DFT results

r²SCAN+rVV10 predicts that AuSbO4 [#65] has a volumetric mass density of 7.70 g/cm^3, an energy relative to competing phases of 65 meV atom⁻¹ and an E_coh per atom of 3.88 eV/atom. PBEsol gives Ba5Zn3Al2Bi [#187] a volumetric mass density of 5.64 g/cm^3 and an electronic DOS g(EF) of 0.54 per eV per atom.